DFT results

formula & system & theory & remark & transition level above valence band of Ge (0/-2) [eV] \\
\hline
an O vacancy near the interface of GeO2 on Ge(001) & 2.7 Å into the amorphous GeO2 from interface 1, at a site bonded to 2 Ge & HISS & one site in one model; includes a wider rearrangement of the stack; its rebonding leaves an atom further out short of a bond; not converged with the cell's size; the same calculation in HSE06 missed its lab check & 0.88 \\